Calculated properties

Within PBE, Ge_{As} (site 1 of 2) in Ga3As2Sb (#156) (1 in every 8 substituted) is found to have a calculated energy gap between occupied and unoccupied states of 0.000 eV. An isolated sheet of ordered GeSe0.75Te0.25 (#36) (number of layers: 2) was studied in LAK, where its E_vac − E_VBM equals 4.2 eV. The (11-20) surface of InAuNiSn (P3m1) (4.1 Å film) was studied in r2SCAN (remark: doubtful: it includes the strain energy of another functional's geometry), where its surface formation energy equals 1.0 J/m². Within SevenNet-l3i5 (machine-learned potential), Pb4TeS3 (Pm-3m) is found to have a frequency of the highest optical mode at Γ in the computed cell of 105.7 1/cm. Within PBE, the (111) surface plane of α-iron (5.6 Å thick film) (remark: doubtful: it includes the strain energy of another functional's geometry) is found to have a surface formation energy of 3.0 J/m². In the lab, Fe (α (bcc), Im-3m) shows a mean surface energy of 2.2 J/m². The (11-20) surface plane of wurtzite copper(I) chloride (5.6 Å thick film) was studied in HSE06, where its EA equals 3.0 eV. Within PET-OMat-S (machine-learned potential), the (100) surface of ε-Cu3Sn (Pmmn) (8.5 Å film) is found to have a surface formation energy of 1.0 J/m². Within PBEsol, the (100) surface plane of titanium monosilicide (#65) (7.2 Å thick film) (remark: doubtful) is found to have an average DOS within approximately ±0.2 eV of the Fermi level of 0.690 states/eV per atom.